DFT results

compound, symmetry, functional, result, measured
anatase-type SnO2, I41/amd, HSE06, computed smallest direct gap 3.95 eV; density ρ 6.17 g/cm3; energy relative to the most stable decomposition products 66 meV atom⁻¹, "SnO2 (P42/mnm): density = 7 g/cm³ (288 to 298 K); SnO2 (rutile, P42/mnm): band gap = 3.5 eV"
MoAl3, Immm, r2SCAN, density ρ 4.91 g/cm3; energy relative to the most stable decomposition products 44 meV atom⁻¹; crystal binding energy relative to isolated atoms 4.41 eV atom⁻¹; N(EF) 0.33 per eV per atom, -